DFT results

We ran hybrid DFT (HSE06) on Al on Si's site in 4H-SiC (P63mc) (4H polytype, charge 0, spin 1/2, on the hexagonal site of Si, about C1 symmetry, nucleus: C with 3 Si at 1.85 to 1.86 Å and 1 Al at 2.01 Å, with the most spin) (remark: the cell is far too small for this state; sensitive to the k-mesh; rough, as it's sensitive to the k-mesh) and found that its isotropic ¹³C hyperfine coupling constant is 9.29 MHz and its ¹³C anisotropic hyperfine parameter b (A∥ = a + 2b) is 12.0 MHz.